Crystal & System & Functional & Remark & Result \\
\hline
PF adsorbed on the (111) facet of NiSi2 with Si as the terminating layer & - & optB88-vdW//rev-vdW-DF2 & the same calculation in rev-vdW-DF2 missed its lab check & ΔEf (vs. HF(g), PH3(g), H2(g)) -0.60 eV \\
substitutional N at the O site in a-InGaZnO with In:Ga:Zn = 2:2:1 & mean over 3 sites with 2 In + 1 Ga around the defect's anion, Fermi level at the conduction band minimum, against ½N2 and ½O2 & HSE06 hybrid DFT & a learned potential made the glass; not checked against measurements, and a related check on crystals missed; a single hole may be bound too weakly & energy of formation for charge state 0 4.53 eV \\
self-trapped holes (a peroxide at charge +2) in amorphous In-Ga oxide (In:Ga = 2:1) & on atoms within a few Å of an O site at the top of the valence band, originally bonded to Ga at 1.82 Å, In at 2.11 Å, In at 2.25 Å, Fermi level at the conduction band minimum, against the perfect film & HISS & a learned potential made the glass; not checked against measurements, and a related check on crystals missed; a single hole may be bound too weakly; one site in one model & energy of formation for charge state +1 2.23 eV \\
Al(C2H5)Cl on Al/Ni-terminated NiAl(110) & - & RPBE//rev-vdW-DF2 & the same calculation in rev-vdW-DF2 missed its lab check & formation energy relative to Al(s), CH4(g), HCl(g) and H2(g) -0.13 eV \\
hfac adsorbed on Ir(111) & hfac: hexafluoroacetylacetonate & RPBE//rev-vdW-DF2 & the same calculation in rev-vdW-DF2 missed its lab check & formation energy (gas-phase reference states: H2O, CH4, HF, H2) 12.17 eV \\
absorbed moisture (a single H2O, molecular or as two -OH groups) in amorphous indium-gallium-zinc oxide with a metal atom ratio of 1:2:1 & at a site beside a void where it rests at charge 0 as two hydroxyls, with O bonded to Ga at 2.06 Å, In at 2.19 Å, In at 2.39 Å, and O bonded to Ga at 1.90 Å, Zn at 2.20 Å, Zn at 2.32 Å, Fermi level at the conduction band minimum, against water vapour & DD-PBE0 & a learned potential made the glass; not checked against measurements, and a related check on crystals missed; without dispersion; one site in one model; includes a lasting rearrangement of the glass & energy of formation for charge state 0 -0.96 eV \\
CH3CCH2 adsorbed on Mo/Si-terminated tetragonal MoSi2(110) & - & RPBE//rev-vdW-DF2 & the same calculation in rev-vdW-DF2 missed its lab check & E_form using CH4 gas and H2 gas as references 3.30 eV \\
C2 on the Ni/Si-terminated NiSi(010) surface (b < a < c setting) & - & r2SCAN+rVV10//rev-vdW-DF2 & the same calculation in rev-vdW-DF2 missed its lab check; the surface itself rearranges & E_form using CH4 gas and H2 gas as references 3.81 eV \\
TiCl adsorbed on Si-terminated C54-TiSi2(111) precovered with 8.8 Si per nm² & 1.36 nm² cell & r2SCAN+rVV10//rev-vdW-DF2 & the same calculation in rev-vdW-DF2 missed its lab check on clean surfaces & formation energy, ΔE_form, using solid Ti, HCl gas and H2 gas as references -2.70 eV; change in adsorbate binding energy from the clean surface (positive = weakened, negative = strengthened) -0.18 eV \\
CH3NC(CH3)NC on Co/Si-terminated CoSi(100) & - & r2SCAN+rVV10//rev-vdW-DF2 & the same calculation in rev-vdW-DF2 missed its lab check; the slab's lower magnetic state isn't used & ΔEf (vs. CH4(g), NH3(g), H2(g)) 5.12 eV \\
a Ge vacancy near the interface of pseudomorphic Si0.75Ge0.25 on Si(001) & 0.7 Å into the Si0.75Ge0.25 from interface 1, at a site bonded to 4 Si, Fermi level at the VBM of Si0.75Ge0.25, against Ge & HISS & one site in one model; not checked against measurements & formation energy for a defect charge of -2 5.93 eV \\
CH3CHNHCH3 adsorbed on Ni-terminated δ-Ni2Si(100) (axes b < a < c) & - & optB88-vdW//rev-vdW-DF2 & the same calculation in rev-vdW-DF2 missed its lab check & ΔEf (vs. CH4(g), NH3(g), H2(g)) 1.57 eV \\
atomically adsorbed ruthenium on CH3-covered RuAl(100) (Al-terminated, initial CH3 coverage 5.6/nm²) & 1.07 nm² cell & RPBE//rev-vdW-DF2 & the same calculation in rev-vdW-DF2 missed its lab check on clean surfaces & formation energy relative to the Ru bulk phase 1.14 eV; change in adsorbate binding energy from the clean surface (positive = weakened, negative = strengthened) 0.03 eV \\
self-trapped holes (a peroxide at charge +2) in amorphous In-Ga-Zn oxide (In:Ga:Zn = 1:3:2) & on atoms within a few Å of an O site at the top of the valence band, originally bonded to Zn at 1.93 Å, Zn at 2.07 Å, In at 2.09 Å, Zn at 2.14 Å, Fermi level at the conduction band minimum, against the perfect film & HSE06 hybrid DFT & a learned potential made the glass; not checked against measurements, and a related check on crystals missed; a single hole may be bound too weakly; one site in one model & energy of formation for charge state +1 2.56 eV \\
adsorbed CCHCHCHCO on Rh(211) & - & optB88-vdW//rev-vdW-DF2 & the same calculation in rev-vdW-DF2 missed its lab check & ΔEf (vs. CH4(g), H2O(g), H2(g)) 4.46 eV \\
CH2C adsorbed on Ru(0001) & - & RPBE//rev-vdW-DF2 & the same calculation in rev-vdW-DF2 missed its lab check & E_form using CH4 gas and H2 gas as references 2.06 eV \\
O-site F dopant in a-InGaZnO4 & at an O site originally bonded to Zn at 1.91 Å, In at 2.16 Å, In at 2.16 Å, In at 2.29 Å, Fermi level at the conduction band minimum, against ½F2 and ½O2 & r2SCAN meta-GGA & a learned potential made the glass; not checked against measurements; one site in one model; includes a lasting rearrangement of the glass & energy of formation for charge state -1 1.40 eV \\
adsorbed CHCHCHCH(C)O on Mo(111) & - & optB88-vdW//rev-vdW-DF2 & the same calculation in rev-vdW-DF2 missed its lab check & ΔEf (vs. CH4(g), H2O(g), H2(g)) 3.52 eV \\
Ru(Me-amd) adsorbed on Ru/Si-terminated CsCl-type RuSi(110) & Me-amd: N,N'-dimethylacetamidinate & RPBE//rev-vdW-DF2 & the same calculation in rev-vdW-DF2 missed its lab check & formation energy relative to Ru(s), CH4(g), NH3(g) and H2(g) 6.40 eV \\
Mo/N-terminated β-Mo2N(001) with adsorbed Mo(HF)(NH)F5 & - & r2SCAN+rVV10//rev-vdW-DF2 & the same calculation in rev-vdW-DF2 missed its lab check; a bond is so stretched that an adsorbate may be little more than its pieces; may include the slab's own magnetism; some starts fell apart, so it may be short-lived & formation energy relative to Mo(s), HF(g), NH3(g) and H2(g) -6.35 eV \\
O vacancy near the interface of SiO2-on-Si(001) (structure model 2) & 3.9 Å into the amorphous SiO2 from interface 1, at a site bonded to 2 Si, Fermi level at the VBM of Si, against O2 molecules & HISS & one site in one model; not checked against measurements & formation energy for a defect charge of 0 5.78 eV \\
N2 interstitial in amorphous Ga-Zn oxide with a cation ratio of Ga:Zn = 5:1 & at a site beside a void where it rests at charge 0 as an N2 molecule, with N bonded to no metal, and N bonded to no metal, Fermi level at the conduction band minimum, against N2 gas & HSE06 (relaxed in HSE06) & a learned potential made the glass; not checked against measurements; without dispersion; one site in one model & energy of formation for charge state 0 1.27 eV \\
Ti(CH3CH(CH2)CH3)CpCl2 adsorbed on Al-terminated Al3Ti(110) & - & r2SCAN+rVV10//rev-vdW-DF2 & the same calculation in rev-vdW-DF2 missed its lab check & formation energy relative to Ti(s), CH4(g), HCl(g) and H2(g) 4.66 eV \\
F_i defect in amorphous In-Zn oxide, cation ratio In:Zn = 1:1 & at a site where it rests at charge -1 as a fluoride ion, with F bonded to Zn at 2.04 Å, Zn at 2.09 Å, In at 2.16 Å, Fermi level at the conduction band minimum, against ½F2 & r2SCAN meta-GGA & a learned potential made the glass; not checked against measurements; one site in one model; includes a lasting rearrangement of the glass & energy of formation for charge state -1 -3.06 eV \\
adsorbed SiBrI on the silicon-terminated (210) surface of HfSi (indexed with b < c < a) & - & r2SCAN+rVV10//rev-vdW-DF2 & the same calculation in rev-vdW-DF2 missed its lab check & formation energy (gas-phase reference states: HBr, SiH4, HI, H2) -3.11 eV \\
interstitial C near the interface of SiO2 on the polar faces of 4H-SiC & 1.0 Å into the amorphous SiO2 from interface 1, the Si face, (0001), of 4H-SiC against SiO2, bonded to 1 H + 1 O + 1 Si at charge +2, bonded to 1 O + 3 Si at charge -2, Fermi level at the VBM of 4H-SiC, against graphite & HSE06 hybrid DFT & one site in one model; not checked against measurements & formation energy for a defect charge of -2 11.03 eV \\
interstitially incorporated H2 molecule in amorphous-phase In2O3 & mean over sites beside voids, Fermi level at the conduction band minimum, against H2 gas & HSE06 (relaxed in HSE06) & a learned potential made the glass; not checked against measurements & formation energy of intact H2 in charge state 0 0.26 eV \\
an O vacancy near the interface of amorphous ZrO2 on amorphous SiO2 & 5.6 Å into the amorphous ZrO2 from interface 1, at a site bonded to 3 Zr, Fermi level at the VBM of amorphous ZrO2, against O2 molecules & r2SCAN meta-GGA & one site in one model; not checked against measurements & formation energy for a defect charge of +1 2.54 eV; formation energy for a defect charge of 0 6.27 eV \\
a vacancy of Ta in amorphous Ta4N5 & mean over sites & r2SCAN meta-GGA & not checked against measurements; a learned potential made the glass; sites were chosen for an easy hop of the host's atom & vacancy formation energy relative to bulk Ta 1.96 eV \\
O interstitial in amorphous In-Ga-Zn-O (In:Ga:Zn = 10:1:1) & at a site where it rests at charge 0 as a peroxide ion, with O bonded to Zn at 2.10 Å, In at 2.28 Å, and O bonded to In at 2.18 Å, In at 2.19 Å, In at 2.37 Å, Fermi level at the conduction band minimum, against ½O2 & DD-PBE0 & a learned potential made the glass; not checked against measurements, and a related check on crystals missed; a single hole may be bound too weakly; one site in one model; includes a lasting rearrangement of the glass & energy of formation for charge state -1 0.73 eV \\
substitutional F at the O site in a-InGaZnO with In:Ga:Zn = 4:2:3 & at an O site originally bonded to In at 2.07 Å, In at 2.10 Å, In at 2.17 Å, Fermi level at the conduction band minimum, against ½F2 and ½O2 & HSE06 (relaxed in HSE06) & a learned potential made the glass; not checked against measurements; one site in one model & energy of formation for charge state +1 -1.42 eV \\
F_i defect in amorphous Ga-Zn oxide, cation ratio Ga:Zn = 1:5 & at a site where it rests at charge -1 as a fluoride ion, with F bonded to Zn at 1.98 Å, Zn at 2.08 Å, Fermi level at the conduction band minimum, against ½F2 & HSE06 hybrid DFT & a learned potential made the glass; not checked against measurements; one site in one model & energy of formation for charge state -1 -3.08 eV \\